Simulation summary

ωB97M-V//ωB97X-D3(BJ) gives the gas-phase protolysis Ir(acac)(CO)2 + HI → IrI(CO)2 + Hacac (Hacac: acetylacetone (enol), acac: acetylacetonate) (remark: this method missed its lab check on activation energies; the saddle lies below the separated products) an enthalpic barrier at 298 K from infinitely separated reactants along the singlet reaction path of 51.6 kJ/mol. PBE0-D3(BJ) gives the gas-phase reaction TiH(OtBu)3 → Ti(OtBu)2 + tBuOH (remark: not checked against measurements; the saddle lies below the separated products; the products need a change of spin) a one-step enthalpic barrier at 298 K of 238.0 kJ/mol and an entropy of activation at 298 K and 1 bar (one step) of 22 J/(mol K).